{"compound": "ZrPt₂O₆", "space_group": "P3̄1m", "method": "r2SCAN", "average Bader charge of Pt [e]": 1.68, "average Bader charge of Zr [e]": 2.71, "average Bader charge of O [e]": -1.01}
{"compound": "silver aluminum oxide", "space_group": "R3m", "method": "r2SCAN shifted to the HSE06 gap", "direct absorption onset at α = 1 μm⁻¹ [eV]": 3.24, "calculated E_onset − E_g [eV]": 0.69, "direct absorption onset at α = 10 μm⁻¹ [eV]": 4.06, "589 nm absorption coefficient due to k-conserving transitions [per μm]": 0.00, "η_max of an ideal 0.5 μm thick solar cell (direct transitions only) [%]": 1.8}
{"compound": "C₁₅H₁₄N₂O", "space_group": "P1̄", "method": "HSE06", "calculated direct gap E_g^dir [eV]": 4.88, "calculated E_g (with SOC) [eV]": 4.88}
{"compound": "SnSe", "space_group": "R3m", "method": "r2SCAN+rVV10", "average electron effective mass [m_e]": 0.10}
{"compound": "CuAg₆F₈", "space_group": "C2/m", "method": "r2SCAN+U", "m(Cu) [Bohr magnetons]": 0.78}
{"compound": "CrRhSbO6", "space_group": "P42nm", "method": "r2SCAN+U", "electron eff. mass (ab plane) [m_e]": 4.7, "electron effective mass along [001] [m_e]": 9.6}
{"compound": "TaZr₂ScC₄", "space_group": "P2/m", "method": "r2SCAN", "V/N [Å3/atom]": 12.3}
{"compound": "Pd₄Hf₃", "space_group": "R3̄", "method": "r2SCAN", "principal component of the electric field gradient at the hafnium site [×10²¹ V/m²]": -6.14, "asymmetry parameter η of the Hf EFG tensor": 0.17, "unsigned quadrupole coupling constant (QCC) of Hf [MHz]": 500, "highest Hf NQR frequency [MHz]": 107}